{"formula": "Li3Cu4Al2", "sg": "P-3m1", "xc": "r2SCAN", "density ρ [g/cm3]": 4.78, "energy relative to the most stable decomposition products [meV per atom]": 10, "atomization energy per atom [eV per atom]": 3.23, "density of states at the Fermi energy [per eV per atom]": 0.29}
{"formula": "Ca3NiSn3", "sg": "C2/m", "xc": "LDA", "density ρ [g/cm3]": 5.21, "energy relative to the most stable decomposition products [meV per atom]": 0, "density of states at the Fermi energy [per eV per atom]": 0.39}
{"formula": "SiTeS", "sg": "Pbcm", "xc": "r2SCAN", "density ρ [g/cm3]": 3.27, "energy relative to the most stable decomposition products [meV per atom]": 31, "atomization energy per atom [eV per atom]": 3.69}
{"formula": "Sc5Nb2C7", "sg": "Cmmm", "xc": "PBEsol", "density ρ [g/cm3]": 4.54, "energy relative to the most stable decomposition products [meV per atom]": 143, "density of states at the Fermi energy [per eV per atom]": 0.57}
{"formula": "NdCo2AsN", "sg": "Cmcm", "xc": "r2SCAN", "density ρ [g/cm3]": 8.28, "energy relative to the most stable decomposition products [meV per atom]": -11, "density of states at the Fermi energy [per eV per atom]": 0.52}
{"formula": "RbVO3", "sg": "Pbcm", "xc": "r2SCAN+rVV10", "density ρ [g/cm3]": 3.68, "energy relative to the most stable decomposition products [meV per atom]": -20, "atomization energy per atom [eV per atom]": 5.44}
{"formula": "Mg2GaPN4", "sg": "Pmn21", "xc": "r2SCAN", "density ρ [g/cm3]": 3.88, "energy relative to the most stable decomposition products [meV per atom]": 34, "atomization energy per atom [eV per atom]": 4.57}
{"formula": "ScNi", "sg": "Pm-3m", "xc": "PBEsol", "density ρ [g/cm3]": 5.66, "energy relative to the most stable decomposition products [meV per atom]": -48, "density of states at the Fermi energy [per eV per atom]": 0.67}
{"formula": "TaMo2B2", "sg": "P4/mbm", "xc": "r2SCAN", "density ρ [g/cm3]": 11.13, "energy relative to the most stable decomposition products [meV per atom]": 95, "atomization energy per atom [eV per atom]": 6.79, "density of states at the Fermi energy [per eV per atom]": 0.48}
{"formula": "Sc2GeO2", "sg": "I4/mmm", "xc": "r2SCAN+rVV10", "density ρ [g/cm3]": 4.13, "energy relative to the most stable decomposition products [meV per atom]": 251, "atomization energy per atom [eV per atom]": 6.24, "density of states at the Fermi energy [per eV per atom]": 0.24}
{"formula": "NiMnP2O7", "sg": "C2", "xc": "r2SCAN+U", "density ρ [g/cm3]": 3.97, "energy relative to the most stable decomposition products [meV per atom]": 0}
{"formula": "alpha-MnSO4", "xc": "r2SCAN+U", "density ρ [g/cm3]": 3.44, "energy relative to the most stable decomposition products [meV per atom]": -130, "measured": "density = 3.46 g/cm³ (α, X-ray density, from lattice constants)"}
{"formula": "SrNi2Ge2", "sg": "I4/mmm", "xc": "r2SCAN", "density ρ [g/cm3]": 6.53, "energy relative to the most stable decomposition products [meV per atom]": -16, "atomization energy per atom [eV per atom]": 4.28, "density of states at the Fermi energy [per eV per atom]": 0.59}
{"formula": "BaAu3Cd2", "sg": "Cmcm", "xc": "r2SCAN", "density ρ [g/cm3]": 10.59, "energy relative to the most stable decomposition products [meV per atom]": 7, "atomization energy per atom [eV per atom]": 2.93, "density of states at the Fermi energy [per eV per atom]": 0.39}
{"formula": "Pr4Re6O19", "sg": "I23", "xc": "r2SCAN", "density ρ [g/cm3]": 9.06, "energy relative to the most stable decomposition products [meV per atom]": -1, "density of states at the Fermi energy [per eV per atom]": 0.10}
{"formula": "SrHf3N4", "sg": "R-3m", "xc": "r2SCAN", "density ρ [g/cm3]": 10.99, "energy relative to the most stable decomposition products [meV per atom]": 15, "atomization energy per atom [eV per atom]": 6.76, "density of states at the Fermi energy [per eV per atom]": 0.20}
{"formula": "vasilite (Pd16S7)", "xc": "r2SCAN", "density ρ [g/cm3]": 8.82, "energy relative to the most stable decomposition products [meV per atom]": -3, "atomization energy per atom [eV per atom]": 4.07, "density of states at the Fermi energy [per eV per atom]": 0.68}
{"formula": "Sr6Sb3O", "sg": "Cmc21", "xc": "r2SCAN+rVV10", "density ρ [g/cm3]": 4.01, "energy relative to the most stable decomposition products [meV per atom]": 148, "atomization energy per atom [eV per atom]": 3.76, "density of states at the Fermi energy [per eV per atom]": 0.29}
{"formula": "Sr3Sc4O9", "sg": "R3", "xc": "r2SCAN+rVV10", "density ρ [g/cm3]": 4.49, "energy relative to the most stable decomposition products [meV per atom]": 46, "atomization energy per atom [eV per atom]": 6.61}
{"formula": "CdGeO3 ilmenite", "sg": "R-3", "xc": "rev-vdW-DF2", "density ρ [g/cm3]": 6.70, "energy relative to the most stable decomposition products [meV per atom]": 6, "measured": "CdGeO3 (diopside type, C2/c): density = 5.7 g/cm³ (direct density measurement)"}
{"formula": "Cu4MnS4", "sg": "I-42m", "xc": "r2SCAN", "density ρ [g/cm3]": 4.79, "energy relative to the most stable decomposition products [meV per atom]": 16, "atomization energy per atom [eV per atom]": 3.85, "density of states at the Fermi energy [per eV per atom]": 0.37}
{"formula": "Y2MnO4(AsO4)", "sg": "I-4m2", "xc": "r2SCAN", "density ρ [g/cm3]": 4.61, "energy relative to the most stable decomposition products [meV per atom]": 33, "atomization energy per atom [eV per atom]": 5.72}
{"formula": "Ag2ZnSiTe4", "sg": "I-4", "xc": "r2SCAN", "density ρ [g/cm3]": 5.69, "energy relative to the most stable decomposition products [meV per atom]": -7, "atomization energy per atom [eV per atom]": 2.85}
{"formula": "Mn2CrSbO6", "sg": "R3", "xc": "r2SCAN+U", "density ρ [g/cm3]": 5.55, "energy relative to the most stable decomposition products [meV per atom]": -2}
{"formula": "Zn3InAlO6", "sg": "R3m", "xc": "r2SCAN", "density ρ [g/cm3]": 5.72, "energy relative to the most stable decomposition products [meV per atom]": 34, "atomization energy per atom [eV per atom]": 4.53}
{"formula": "Hg4TeSe3", "sg": "P-43m", "xc": "r2SCAN+rVV10", "density ρ [g/cm3]": 7.97, "energy relative to the most stable decomposition products [meV per atom]": 27, "atomization energy per atom [eV per atom]": 1.90, "density of states at the Fermi energy [per eV per atom]": 0.01}
{"formula": "BaNiO3", "sg": "Pm-3m", "xc": "r2SCAN", "density ρ [g/cm3]": 6.75, "energy relative to the most stable decomposition products [meV per atom]": 310, "atomization energy per atom [eV per atom]": 4.69, "density of states at the Fermi energy [per eV per atom]": 1.01}
{"formula": "A15 Nb3Ge", "xc": "r2SCAN", "density ρ [g/cm3]": 8.57, "energy relative to the most stable decomposition products [meV per atom]": 50, "density of states at the Fermi energy [per eV per atom]": 1.35, "measured": "density = 8.47 g/cm³ (β-W type, X-ray density)"}
{"formula": "8H-SiC", "sg": "P63mc", "xc": "r2SCAN+rVV10", "density ρ [g/cm3]": 3.23, "energy relative to the most stable decomposition products [meV per atom]": -324, "atomization energy per atom [eV per atom]": 6.59, "measured": "SiC (4-layer polytype, P63mc): density = 3.2 g/cm³ (ceramic, sintered, mixed 4H/6H, powder with 1.69 wt% O); SiC (zincblende, F-43m): cohesive energy = 6.37 eV per atom"}
{"formula": "HfNi2", "sg": "I4/mmm", "xc": "r2SCAN", "density ρ [g/cm3]": 11.88, "energy relative to the most stable decomposition products [meV per atom]": 124, "atomization energy per atom [eV per atom]": 5.62, "density of states at the Fermi energy [per eV per atom]": 0.78}
{"formula": "AlHf3N2", "sg": "P63/mmc", "xc": "r2SCAN", "density ρ [g/cm3]": 11.47, "energy relative to the most stable decomposition products [meV per atom]": 31, "atomization energy per atom [eV per atom]": 6.79, "density of states at the Fermi energy [per eV per atom]": 0.28}
{"formula": "Cu2CdSnSeS3", "sg": "Cm", "xc": "r2SCAN+rVV10", "density ρ [g/cm3]": 5.11, "energy relative to the most stable decomposition products [meV per atom]": 18, "atomization energy per atom [eV per atom]": 3.62}